Calculated properties

When a recoiling O atom in IGZO (layered, Ga/Zn-ordered structure, axes b < a < c, bonded to 1 Ga and 3 In, 182-atom cell at 0 K, kicked about 3° off [-100], 28° from pointing at a bonded neighbour, on a line that passes 1.1 Å from the In atom 2.0 Å ahead, one trajectory after a recoil of 22.6 eV) is calculated with r2SCAN molecular dynamics (remark: may be off, as a trajectory didn't conserve energy well), the In–In distance of closest approach in the simulation cell is 3.09 Å, the minimum In–O distance reached in the cell is 1.45 Å, the minimum In–Zn distance reached in the cell is 2.99 Å, the O–O distance of closest approach in the simulation cell is 1.18 Å, the minimum O–Zn distance reached in the cell is 1.60 Å and the Zn–Zn distance of closest approach in the simulation cell is 2.90 Å.